We ran r2SCAN+rVV10 on C2H12Cl4N4O2OsS2 (P-4) and found that its rigidity modulus is 8.5 GPa, its Young's modulus is 22.1 GPa, its Poisson's ratio is 0.31, its theoretical density is 2.69 g/cc, its bulk modulus under hydrostatic loading is 18.2 GPa and its universal anisotropy index A^U is 1.4.